Simulation summary

[HSE06 on r2SCAN geometries] amorphous oxide with a metal composition of In:Ga:Zn = 2:1:3, Ga atom (bonded to 4 O; 3.77 Å from the defect) at an O vacancy with one H 3.7 Å away (charge +1; as H on metal; the missing O was bonded to 3 In and 2 Zn; the metals nearest to the vacant site are Zn at 2.2 Å, In at 2.2 Å, In at 2.3 Å, In at 2.5 Å and Zn at 2.5 Å) (remark: such values missed their lab check; a learned potential made the glass): C_Q (e²qQ/h) of ⁷¹Ga = 18.0 MHz
[LAK on r2SCAN geometries] amorphous In-Ga-Zn oxide (In:Ga:Zn = 1:4:1), Ga atom (bonded to 4 O; 3.63 Å from the defect) at interstitial H (charge -1; as H on metal; nearest metals Ga at 1.8 Å, In at 1.9 Å, Ga at 2.2 Å, Ga at 3.2 Å and Ga at 3.3 Å) (remark: such values missed their lab check; a learned potential made the glass; usually not the lowest form at this charge; includes a lasting rearrangement of the glass): C_Q (e²qQ/h) of ⁷¹Ga = 14.4 MHz
[LAK on r2SCAN geometries] non-crystalline In-Ga oxide of metal composition In:Ga = 1:5, Ga atom (bonded to 4 O at 1.82 to 1.94 Å), defect-free, quenched sample 4 (remark: such values missed their lab check; a learned potential made the glass): C_Q (e²qQ/h) of ⁷¹Ga = 17.2 MHz
[LAK on r2SCAN geometries] amorphous InGaZnO₄ with a low mass density of 5.53 g cm⁻³, Ga atom (bonded to 4 O; 3.88 Å from the defect) at an O vacancy holding two H (charge 0; as two H on metals; the missing O was bonded to 3 In and 1 Ga; nearest metals Ga at 1.9 Å, In at 2.3 Å, In at 2.4 Å, In at 2.8 Å and Zn at 3.3 Å) (remark: such values missed their lab check; a learned potential made the glass; includes a lasting rearrangement of the glass): C_Q (e²qQ/h) of ⁷¹Ga = 21.1 MHz
[r²SCAN] non-crystalline Ga-Zn oxide of metal composition Ga:Zn = 5:1, Ga atom (bonded to 4 O; to 5 O without the defect; 3.87 Å from the defect) at an O vacancy (charge +2; the missing O was bonded to 2 Ga and 1 Zn; nearest metals Ga at 1.8 Å, Zn at 2.4 Å, Ga at 2.5 Å, Ga at 3.2 Å and Ga at 3.5 Å) (remark: such values missed their lab check; a learned potential made the glass; the sign means little, as η is near 1): C_Q (e²qQ/h) of ⁷¹Ga = -24.9 MHz, electric field gradient asymmetry parameter = 0.97
[r2SCAN with semicore states] amorphous Ga₂O₃ (a-Ga₂O₃), Ga atom (bonded to 5 O at 1.86 to 2.04 Å), defect-free, quenched sample 8 (remark: such values missed their lab check; a learned potential made the glass; the sign means little, as η is near 1): C_Q (e²qQ/h) of ⁷¹Ga = -9.2 MHz
[LAK on r2SCAN geometries] non-crystalline Ga-Zn oxide of metal composition Ga:Zn = 1:1, Ga atom (bonded to 4 O at 1.80 to 1.90 Å) (the higher in coupling of 2 such), defect-free, quenched sample 4 (remark: such values missed their lab check; a learned potential made the glass; the sign means little, as η is near 1): C_Q (e²qQ/h) of ⁷¹Ga = 13.4 MHz
[HSE06 on r2SCAN geometries] amorphous oxide with a metal composition of In:Ga:Zn = 2:3:1, Ga atom (bonded to 4 O; to 5 O without the defect; 2.79 Å from the defect) at an O vacancy (charge +2; the missing O was bonded to 2 In and 1 Ga; nearest metals In at 2.1 Å, In at 2.4 Å, Ga at 2.8 Å, Ga at 3.1 Å and Zn at 3.3 Å) (remark: such values missed their lab check; a learned potential made the glass; includes a lasting rearrangement of the glass): C_Q (e²qQ/h) of ⁷¹Ga = 18.2 MHz
[r²SCAN] non-crystalline Ga-Zn oxide of metal composition Ga:Zn = 1:2, Ga atom (bonded to 4 O; 3.08 Å from the defect) at an O vacancy holding two H (charge 0; as two H on metals; the missing O was bonded to 1 Ga and 3 Zn; nearest metals Zn at 2.0 Å, Ga at 2.2 Å, Zn at 2.3 Å, Zn at 2.3 Å and Ga at 3.3 Å) (remark: such values missed their lab check; a learned potential made the glass; the sign means little, as η is near 1): C_Q (e²qQ/h) of ⁷¹Ga = -8.3 MHz, electric field gradient asymmetry parameter = 0.92
[LAK on r2SCAN geometries] amorphous oxide with a metal composition of In:Ga:Zn = 3:2:1, Ga atom (bonded to 5 O; 3.48 Å from the defect) at an O vacancy with one H 2.3 Å away (charge -1; as H on metal; the missing O was bonded to 2 In and 2 Ga; the metals nearest to the vacant site are In at 1.8 Å, Ga at 2.2 Å, In at 2.4 Å, Ga at 2.4 Å and In at 2.8 Å) (remark: such values missed their lab check; a learned potential made the glass; metals trap two of the electrons, and in HSE06 such forms are almost never as stable as charge +1; the sign means little, as η is near 1): C_Q (e²qQ/h) of ⁷¹Ga = -20.2 MHz
[r²SCAN] amorphous Ga-Zn oxide (Ga:Zn = 2:1), Ga atom (bonded to 4 O and 1 H; to 4 O without the defect; 1.94 Å from the defect) at an O vacancy with two H 3.4 and 5.8 Å away (charge +2; as one H on metal and a hydroxyl; the missing O was bonded to 2 Ga and 1 Zn; the metals nearest to the vacant site are Ga at 1.7 Å, Ga at 2.0 Å, Zn at 2.2 Å, Ga at 3.3 Å and Zn at 3.4 Å) (remark: such values missed their lab check; a learned potential made the glass; includes a lasting rearrangement of the glass; the sign means little, as η is near 1): C_Q (e²qQ/h) of ⁷¹Ga = 14.4 MHz, electric field gradient asymmetry parameter = 0.92
[HSE06 on r2SCAN geometries] amorphous In-Ga-Zn oxide (In:Ga:Zn = 1:3:2), Ga atom (neighbours O at 1.90, 1.95, 1.98 and 2.03 Å; H at 1.69 Å; nearest metal Zn at 2.82 Å; 1.69 Å from the defect) at an O vacancy with one H 3.9 Å away (charge -1; as H on metal; the missing O was bonded to 1 Ga and 3 Zn; the metals nearest to the vacant site are Ga at 1.6 Å, Zn at 1.6 Å, Ga at 2.0 Å, Ga at 3.2 Å and Ga at 3.3 Å) (remark: such values missed their lab check; a learned potential made the glass; it may ionize in a larger cell; metals trap two of the electrons, and in HSE06 such forms are almost never as stable as charge +1): C_Q (e²qQ/h) of ⁷¹Ga = -20.4 MHz, electric field gradient asymmetry parameter = 0.78
[r²SCAN] amorphous In-Ga oxide (In:Ga = 1:1), Ga atom (bonded to 4 O; 3.90 Å from the defect) at an O vacancy (charge +2; the missing O was bonded to 3 In and 1 Ga; nearest metals In at 2.0 Å, In at 2.1 Å, Ga at 2.3 Å, In at 2.5 Å and Ga at 3.3 Å) (remark: such values missed their lab check; a learned potential made the glass): C_Q (e²qQ/h) of ⁷¹Ga = 22.9 MHz, electric field gradient asymmetry parameter = 0.54
[r²SCAN] non-crystalline In-Ga oxide of metal composition In:Ga = 1:2, Ga atom (bonded to 5 O; 2.42 Å from the defect) at an O vacancy (charge +2; the missing O was bonded to 1 In and 2 Ga; nearest metals Ga at 2.1 Å, Ga at 2.4 Å, Ga at 2.8 Å, In at 3.2 Å and Ga at 3.4 Å) (remark: such values missed their lab check; a learned potential made the glass; includes a lasting rearrangement of the glass): C_Q (e²qQ/h) of ⁷¹Ga = -18.6 MHz, electric field gradient asymmetry parameter = 0.81
[r²SCAN] amorphous In-Ga-Zn oxide (In:Ga:Zn = 1:1:2), Ga atom (bonded to 4 O; 3.84 Å from the defect) at interstitial H (charge -1; as a hydroxyl; nearest metals Zn at 2.5 Å, Zn at 2.6 Å, Ga at 2.7 Å, In at 2.9 Å and Zn at 3.0 Å) (remark: such values missed their lab check; a learned potential made the glass; metals trap two of the electrons, and in HSE06 such forms are almost never as stable as charge +1; includes a lasting rearrangement of the glass): C_Q (e²qQ/h) of ⁷¹Ga = 10.9 MHz, electric field gradient asymmetry parameter = 0.09
[r²SCAN] amorphous oxide with a metal composition of In:Ga:Zn = 3:1:1, Ga atom (with a share of the trapped electrons; neighbours O at 1.84, 1.87 and 1.87 Å; nearest metal In at 2.60 Å; 3.5 Å from the defect) at an O vacancy holding one H (charge -1; as H on metal; the missing O was bonded to 4 In; nearest metals In at 2.2 Å, In at 2.3 Å, In at 2.5 Å, In at 2.6 Å and Ga at 3.5 Å) (remark: such values missed their lab check; a learned potential made the glass; it may ionize in a larger cell; metals trap two of the electrons, and in HSE06 such forms are almost never as stable as charge +1; the sign means little, as η is near 1): C_Q (e²qQ/h) of ⁷¹Ga = -17.4 MHz, electric field gradient asymmetry parameter = 0.98